{"formula": "Pmc21 MgZnO2 doped with 1.3×10^21 cm^-3 Ce on Mg sites (6.25% substitution)", "case": "ordered alloy, periodically repeated neutral dopants, lattice constants fixed at the undoped r2SCAN values, no SOC", "xc": "TASK on r²SCAN geometries", "remark": "not checked against measurements", "mean energy of the minority-spin Ce f level in the conduction band (above the valence band edge) [eV]": 6.11, "bottom of the minority-spin Ce f level in the conduction band (above the valence band edge) [eV]": 5.57, "top of the minority-spin Ce f level in the conduction band (above the valence band edge) [eV]": 6.82, "filling of the minority-spin Ce f level in the conduction band [%]": 0.0, "share on Ce of the minority-spin Ce f level in the conduction band [%]": 85}